Calculated properties

crystal & space group & functional & result \\
\hline
Mg2In2Se5 & P-3m1 & r2SCAN+rVV10 & m* of holes parallel to the (001) plane 1.3 m0 \\
K2Pr4O2Cl9 & P21/m & r2SCAN+rVV10 & hole eff. mass (3° from c) 4.0 m0; b-axis hole effective mass 11 m0; valence-band hole effective mass at an angle of 3° to the reciprocal axis a* 19 m0 \\
C13H15NO4S & P21 & r2SCAN+rVV10 & b-axis hole effective mass 7.0 m0; hole effective mass along [100] 15 m0 \\
Sm2USe5 & No. 62 & r2SCAN+rVV10 & b-axis hole effective mass 0.68 m0; c-axis hole effective mass 4.7 m0 \\
PtSO4 & Ibam & r2SCAN+rVV10 & hole effective mass along [100] 1.6 m0; c-axis hole effective mass 3.0 m0; b-axis hole effective mass 4.3 m0 \\
Ba2Ca2Bi2Se & No. 139 & r2SCAN+rVV10 & m* of holes parallel to the (001) plane 0.94 m0; c-axis hole effective mass 0.26 m0 \\
AgTiF5 & No. 71 & DFT (r2SCAN) & c-axis hole effective mass 1.1 m0; hole effective mass along [100] 10 m0; b-axis hole effective mass 18 m0 \\
Rb2CoTe2 & No. 72 & r2SCAN+rVV10 & c-axis hole effective mass 1.2 m0; hole effective mass along [100] 25 m0 \\
AlOBr & No. 29 & r2SCAN+rVV10 & hole effective mass along [100] 0.87 m0; c-axis hole effective mass 1.3 m0; b-axis hole effective mass 9.9 m0 \\
C13H22O2 & No. 9 & r2SCAN+rVV10 & hole eff. mass (5° from c) 2.9 m0; valence-band hole effective mass at an angle of 5° to the reciprocal axis a* 8.7 m0; b-axis hole effective mass 16 m0 \\
C18H16BrN & No. 2 & r2SCAN+rVV10 & hole effective mass along [110] 19 m0 \\
C5H4ClNO & No. 43 & r2SCAN+rVV10 & c-axis hole effective mass 10 m0; b-axis hole effective mass 32 m0; hole effective mass along [100] 37 m0 \\
Li3Cr4O8 & No. 166 & r2SCAN+U & m* of holes parallel to the (001) plane 3.3 m0; c-axis hole effective mass 5.9 m0 \\
Rb2KPdO2 & No. 58 & r2SCAN+rVV10 & hole effective mass along [100] 7.4 m0; c-axis hole effective mass 12 m0; b-axis hole effective mass 17 m0 \\
Tl2CdNpCl8 & No. 10 & r2SCAN+rVV10 & hole effective mass at 2° from the normal to the ab plane 1.5 m0; b-axis hole effective mass 2.0 m0; hole mass 2° off the a-axis 5.5 m0 \\
Cm2SnS5 & No. 55 & DFT (r2SCAN) & hole effective mass along [100] 0.65 m0; c-axis hole effective mass 1.3 m0; b-axis hole effective mass 1.8 m0 \\
Cs2Co2PtSe4 & No. 69 & r2SCAN+rVV10 & b-axis hole effective mass 2.5 m0; hole effective mass along [100] 6.2 m0; c-axis hole effective mass 38 m0 \\
Na4Ac3NpS8 & No. 166 & r2SCAN+rVV10 & m* of holes parallel to the (001) plane 2.9 m0 \\
KEuP3O9 & No. 188 & DFT (r2SCAN) & c-axis hole effective mass 40 m0 \\
CsCr(SeO4)2 & No. 147 & DFT (r2SCAN) & m* of holes parallel to the (001) plane 12 m0 \\
CsNa3U4Mo2O20 & P-1 & DFT (r2SCAN) & hole mass 14° off the a-axis 2.4 m0; effective mass of holes at 14° to the ac-plane normal 3.5 m0 \\
BaMg2Bi2 & No. 164 & HSE06 + spin-orbit coupling & effective mass of holes 0.24 m0; hole effective mass along the lightest direction 0.21 m0; largest principal hole effective mass 0.38 m0; mdh* 0.23 m0; effective valence band density of states (300 K) 2.8e+18 per cm³ \\
MgHSe & No. 12 & r2SCAN+rVV10 & valence-band hole effective mass at an angle of 6° to the reciprocal axis a* 3.0 m0; b-axis hole effective mass 3.5 m0; hole eff. mass (6° from c) 6.0 m0 \\
HgAl2Cl8 & No. 15 & r2SCAN+rVV10 & hole mass 18° off the a-axis 4.6 m0; b-axis hole effective mass 5.5 m0; hole effective mass at 18° from the normal to the ab plane 7.9 m0 \\
ZnVSiO5 & P-1 & r2SCAN+U & hole eff. mass (12° from [1−11]) 2.6 m0; hole eff. mass (10° from [1−1−1]) 5.7 m0; hole eff. mass (28° from [111]) 7.8 m0 \\
Sn2O3 & No. 148 & r2SCAN+rVV10 & m* of holes parallel to the (001) plane 0.89 m0; c-axis hole effective mass 0.49 m0 \\
BaCuAsSe3 & No. 11 & r2SCAN+rVV10 & b-axis hole effective mass 0.43 m0; hole mass 7° off the a-axis 13 m0 \\
TlZn2F5 & No. 63 & DFT (r2SCAN) & hole effective mass along [100] 1.5 m0; c-axis hole effective mass 4.1 m0; b-axis hole effective mass 14 m0 \\
C14H17IO3 & No. 2 & r2SCAN+rVV10 & hole mass 25° off the a-axis 7.6 m0; hole eff. mass (9° from [01−1]) 19 m0 \\
CuZnGaSe3 & No. 8 & DFT (r2SCAN) & b-axis hole effective mass 0.24 m0; c-axis hole effective mass 1.3 m0 \\
CsRb3Cl4 & No. 65 & r2SCAN+rVV10 & c-axis hole effective mass 3.2 m0; hole effective mass along [100] 3.5 m0; b-axis hole effective mass 5.7 m0 \\
Ag8SiS6 & Pmn21 & DFT (r2SCAN) & b-axis hole effective mass 1.2 m0; c-axis hole effective mass 1.6 m0; hole effective mass along [100] 3.4 m0 \\